DFT results

Task: estimate the PET-OMat-S (machine-learned potential) result for ScGaAl2N4 (No. 65).
Answer: cell volume per atom 9.6 Å³/atom

Task: estimate the WC result for Nb3Ru4Ag (No. 139).
Answer: calculated E_gap 0.00 eV

Q: What does PBEsol give for RbCsSc2S4 (P-6m2)?
A: The calculated Eg^dir is 2.487 eV.

Task: estimate the WC result for niobium trialuminide (NbAl3) (No. 123).
Answer: cell volume per atom 16.5 Å³/atom

Task: estimate the GFN1-xTB (tight binding) result for gallium monoxide (GaO) (No. 186).
Answer: cell volume per atom 15.1 Å³/atom

Q: What does AM05 give for NaAgCdS2 (P3m1)?
A: The enthalpy of formation is -0.55 eV per atom.

Task: estimate the GAM result for CaZn2In (P4/mmm) (remark: doubtful).
Answer: mean carrier speed at the Fermi energy 7.916 10⁵ m/s

Task: estimate the LDA result for Zr3In2Al (No. 123).
Answer: cell volume per atom 19.9 Å³/atom

Task: estimate the PET-MAD-S 1.6 (machine-learned potential) result for PbSn2ZnS4 (Cm) (+3% biaxial strain in the (100) plane).
Answer: cell volume per atom 26.5 Å³/atom

Q: What does MN12-SX give for cadmium cyanamide (CdCN2) (No. 166) (-1% biaxial strain in the (0001) plane)?
A: The calculated E_gap is 3.36 eV.

Q: What does PBEsol give for InAuO2 (P63/mmc)?
A: The cell volume per atom is 14.6 Å³/atom.

Q: What does HSE06 give for ZnZrPbO5 (P-1)?
A: The calculated E_gap is 2.71 eV.

Task: estimate the r²SCAN result for HfIr (No. 51).
Answer: mass per unit volume 17.68 g/cm3, average distance from each atom to its closest neighbor 2.792 angstrom, a 4.650 angstrom, lattice parameter b 3.047 angstrom, lattice parameter c 4.916 angstrom and ⟨dNN⟩ (Hf site, 12-fold coordination) 2.946 angstrom

Task: estimate the PET-OMat-S (machine-learned potential) result for Sc2CuGa3 (No. 156) (remark: without LO-TO splitting).
Answer: maximum zone-center phonon frequency (no LO-TO splitting) 256 cm⁻¹

Task: estimate the AM05 result for Zr3ZnGa3Ge2 (P-62m).
Answer: cell volume per atom 17.0 Å³/atom

Task: estimate the HSE06 result for Ba3OS2 (No. 164).
Answer: a 4.302 angstrom, lattice parameter c 10.66 angstrom, mass per unit volume 4.781 g/cm3, average distance from each atom to its closest neighbor 3.017 angstrom, minimum first-shell coordination distance d_min of S 3.143 angstrom and largest S–ligand distance in the first coordination shell 3.144 angstrom

Q: What does HSE06 give for NaAg3ZrSe4 (No. 215) (+2% biaxial strain in the (111) plane)?
A: The calculated Eg^dir is 2.623 eV.

Q: What does r2SCAN+D3(BJ) give for CdZn4S2Te3 (R3m)?
A: The enthalpy of formation is -0.66 eV per atom.

Q: What does PBEsol give for NaTiSe2 (No. 119) (remark: without LO-TO splitting)?
A: The maximum zone-center phonon frequency (no LO-TO splitting) is 319 cm⁻¹.

Q: What does r²SCAN give for BaMgBiF (No. 129) (-1% biaxial strain in the (001) plane)?
A: The strain along the (001) plane normal is 1.192 %.

Task: estimate the HISS result for rhombohedral bismuth telluride (-3.6% uniaxial strain along [1-100], other dimensions held).
Answer: calculated Eg^dir 0.875 eV
In experiments on unstrained Bi2Te3 (R-3m), the smallest direct gap is 0.18 eV.

Q: What does PBEsol give for RhPt2 (No. 164) (remark: without LO-TO splitting)?
A: The maximum zone-center phonon frequency (no LO-TO splitting) is 212 cm⁻¹.

Task: estimate the rev-vdW-DF2 result for SnWSSe3 (No. 156).
Answer: enthalpy of formation -0.22 eV per atom

Q: What does HSE12s give for Ca2PdAu (No. 225)?
A: The electronic density of states near the Fermi level (within about 0.2 eV) is 0.326 states/eV per atom and the mean carrier speed at the Fermi energy is 9.134 10⁵ m/s.